DFT results

r2SCAN meta-GGA predicts that ZnRh2V (Pmmm, No. 47) has a Zn quadrupolar coupling magnitude of 1.80 MHz and a highest Zn NQR frequency of 0.522 MHz.

r2SCAN meta-GGA gives Ir2Ti3Ge3 (P-62m, No. 189) an intraband plasma frequency of 3.46 eV, a r.m.s. Fermi speed of 4.35 ×10⁵ m/s, a resistivity–mean free path product (ρλ) of 20.6 ×10⁻¹⁶ Ω m², a smallest principal plasma frequency of 2.36 eV, a largest intraband plasma frequency of 3.90 eV and a ρλ product along the best axis of 18.5 ×10⁻¹⁶ Ω m².

r2SCAN+U gives InCoLiF6 (P4_2nm, No. 102) a ratio of bulk modulus to shear modulus of 2.45, a longitudinal elastic wave velocity (vl) of 5.12 km/s, a speed of sound (transverse waves) of 2.63 km/s, an average acoustic velocity of 2.95 km/s, a θD of 384 K and a lower limit of lattice thermal conductivity of 1.1 W/(m K).

r2SCAN meta-GGA predicts that SnLiK2F6 (R-3m, No. 166) has a mh* (ab plane) of 13 m0.